DFT results

At the r2SCAN level, Mg2Ga2Te5 (space group P-3m1) (carriers: electrons, per-atom: 0.05) shows a superconducting temperature with 0.05 electrons per atom in r2SCAN of 1.9 K, a superconducting temperature by anisotropic theory with 0.05 electrons per atom in r2SCAN of 1.9 K, an electron-phonon coupling λ with 0.05 electrons per atom in r2SCAN of 0.58 and a logarithmic mean energy of the phonons that couple with 0.05 electrons per atom in r2SCAN of 8.5 meV.